First-principles data

With DFT (r2SCAN), we obtain for a sheet of HfSn3Te2S6 (remark: doubtful) an energy of mixing from HfSn3S8 and HfSn3Te8 as such sheets of 17.73 meV/atom.

With optB88-vdW, we obtain for an atomically thin sheet of Sn3HfTe6S2 (remark: doubtful: it includes the strain energy of another functional's geometry) an energy of mixing from HfSn3S8 and HfSn3Te8 as such sheets of -7.111 meV/atom.